Computed values

- AlSc₃C₂ in P6₃/mmc, hexagonal, no spin: r²SCAN ρ_calc 3.11 g cm⁻³, cohesive energy (E_coh) 5.62 eV per atom, density of states at the Fermi level 0.931 per eV per atom
- AgSc16Mo7O48 in Fmmm: r²SCAN ρ_calc 4.46 g cm⁻³, ΔE vs. competing phases 95 meV/atom, cohesive energy (E_coh) 6.27 eV per atom, density of states at the Fermi level 0.12 per eV per atom
- Nb21S8 in I4/m: r²SCAN ρ_calc 7.67 g cm⁻³, ΔE vs. competing phases 7 meV/atom, cohesive energy (E_coh) 6.14 eV per atom, density of states at the Fermi level 0.57 per eV per atom
- Sr2MgWO6 in Fm-3m: r²SCAN ρ_calc 6.43 g cm⁻³, cohesive energy (E_coh) 6.04 eV per atom
- Ir₅VTi₆ in Cmmm, orthorhombic: r²SCAN ρ_calc 12.20 g cm⁻³, ΔE vs. competing phases 13 meV/atom, cohesive energy (E_coh) 6.56 eV per atom, density of states at the Fermi level 0.45 per eV per atom
- LiYGe in P-62m: r²SCAN ρ_calc 4.56 g cm⁻³, ΔE vs. competing phases -88 meV/atom, cohesive energy (E_coh) 4.01 eV per atom, density of states at the Fermi level 0.04 per eV per atom
- Ni₅SiB in P4/mmm, tetragonal: r²SCAN ρ_calc 7.95 g cm⁻³, ΔE vs. competing phases 30 meV/atom, cohesive energy (E_coh) 5.22 eV per atom, density of states at the Fermi level 0.69 per eV per atom
- ZrHg2 in I4/mmm: r²SCAN ρ_calc 12.76 g cm⁻³, ΔE vs. competing phases 11 meV/atom, cohesive energy (E_coh) 2.36 eV per atom, density of states at the Fermi level 0.54 per eV per atom